Within DFT (r2SCAN), CrN₂Ta (P4/mmm, No. 123) is found to have an electronic DOS in a window of about ±0.2 eV centered on the Fermi energy of 0.408 states/eV per atom, a spin polarization near the Fermi level of 22.62 % and a maximum local spin moment of 3.055 μB. InRuSn₄ (I4/mcm, No. 140) was studied in DFT (r2SCAN), where its C33 equals 127.7 GPa and its C44 equals 5.42 GPa. Within DFT (PBE), GeSc₂Se₂Te₂ (Imm2, No. 44) (remark: doubtful: the gap is so narrow that the bands may be inverted) is found to have a conduction-band effective mass of 0.38 m₀. ordered WGe₀.₅Si₁.₅ (Cmmm, No. 65) (under 7.5 GPa pressure) was studied in DFT (PBEsol), where its calculated band gap equals 0.0 eV.